First-principles data

| Formula | Case | Functional | Hirshfeld charge on the Sc atom [e] | Hirshfeld charge on each Cl atom [e] | Hirshfeld charge on the tert-butoxo ligand [e] | Hirshfeld spin population on the Sc atom | Hirshfeld spin population on each Cl atom | Hirshfeld spin population on the tert-butoxo ligand |
|---|---|---|---|---|---|---|---|---|
| gaseous ScCl2(OtBu)⁺ | doublet, cation of: (tert-butoxo)dichloroscandium | ωB97X-D3(BJ) | 0.83 | -0.16 | 0.49 | 0.01 | 0.01 | 0.96 |